[HSE06@PBE] HfSiC₂ (space group P6₃mc), -0.75% biaxial strain in the (0001) plane: calculated band gap = 1.60 eV
[hybrid DFT (HSE06)] InGaSnO₅ (space group P2/m): calculated band gap = 2.92 eV
[GLLB-SC] ordered Ge₀.₅Si₂.₅N₄ (space group Pm), +1.5% biaxial strain in the (001) plane: calculated band gap = 5.83 eV
[DFT (PBE)] CdTe (space group P6₄22): calculated band gap = 0.18 eV; vs observed: CdTe (F-43m): band gap = 1.44 eV (298 K)
[PBE0] LiAlS₂ (space group P3m1): calculated band gap = 3.26 eV
[HSE06@PBE] CdZnP₂S₆ (space group C2), -1% biaxial strain in the (001) plane: calculated band gap = 3.14 eV
[DFT (r2SCAN)] Zr₂PtNiSi₄ (space group Pm), +1% biaxial strain in the (001) plane: calculated band gap = 0.00 eV
[DFT (PBE)] Ge₃N₂ (space group R3m): calculated band gap = 0.00 eV
[DFT (PBEsol)] SnAl₂SiO₆ (space group R3): calculated band gap = 2.01 eV
[DFT-LDA] IrAuCd₄Al₂ (space group R3m): calculated band gap = 0.00 eV
[DFT (r2SCAN)] trigonal Se (space group P3₂21), -4.5% uniaxial strain along [1-100], other dimensions held: calculated band gap = 0.49 eV; vs observed: unstrained Se (P3121): band gap = 1.8 eV (0 K)
[DFT-LDA] CdHg₅Te₆ (space group C2), +2% biaxial strain in the (001) plane: calculated band gap = 0.30 eV
[HSEsol] tetragonal TlS (space group I4/mcm): calculated band gap = 1.23 eV; vs observed: band gap = 0.9 eV
[HSEsol] BiSnSbS₄, nanosheet: calculated band gap = 1.02 eV
[optB88-vdW] W₂MoS₃Se₃ (space group Cm), -0.8% biaxial strain in the (001) plane: calculated band gap = 0.95 eV
[DFT (PBE)] ZrTa₅C₆ (space group P-3m1), -3% biaxial strain in the (0001) plane, other dimensions held: calculated band gap = 0.00 eV
[HSE06@PBE] normal spinel MgAl₂O₄: calculated band gap = 7.06 eV
[hybrid DFT (HSE06)] LiSrLaHf₃O₉ (space group P3m1): calculated band gap = 5.25 eV
[HSE06@PBE] InGaO3 (space group I4/mcm), at 7.5 GPa: calculated band gap = 1.95 eV; vs observed: InGaO3 (β-Ga2O3 type, C2/m) at ambient pressure: band gap = 3.3 eV (approximate)
[DFT-LDA] LaYCF (space group R3m): calculated band gap = 0.00 eV
[MS2] SnGeO4 (space group Cmmm), +0.75% shear strain between [100] and [001]: calculated band gap = 1.35 eV
[rev-vdW-DF2] MoAsI (space group P-6m2): calculated band gap = 0.00 eV
[DFT-LDA] Cd₄S₂SeTe (space group R3m), +2% biaxial strain in the (0001) plane: calculated band gap = 0.00 eV
[GW (G₀W₀@PBEsol)] Sc3InO6 (space group R3): calculated band gap = 5.27 eV